Simulation summary

Task: estimate the LDA result for ScGaN2 (space group P-3m1) (on the lattice of InGaN2).
Answer: electron effective mass m* 0.28 mₑ

Q: What does r2SCAN+rVV10 give for C₂₂H₂₄S₄ (space group P1̄) (remark: doubtful)?
A: The electron effective mass m* is 6.28 mₑ.

Task: estimate the r2SCAN result for VNa₃Te₄ (space group I4̄3m).
Answer: electron effective mass m* 0.46 mₑ

Task: estimate the r2SCAN result for ordered Cs₂AuAs₀.₅P₀.₅ (space group Amm2) (-2.4% [100] uniaxial strain).
Answer: electron effective mass m* 0.40 mₑ